Simulation summary

the transition state of the gas-phase protolysis WO(OH)3Cl + H2O → WO(OH)4 + HCl, singlet path by ωB97X-D3(BJ) -> forming H–Cl bond length 1.41 Å, Mayer bond order of the forming H-Cl bond 0.70
intermediate species formed as W(NH2)2Cl4 and NH3 undergo gas-phase protonolysis to W(NH2)3Cl3 and HCl, singlet, whose only reacting bonds are the old H-N and the new W-N by ωB97X-D3(BJ) -> H-Cl bond distance (bond that forms during the reaction) 2.11 Å, bond order (Mayer) of the H–Cl bond formed on going from reactants to products 0.23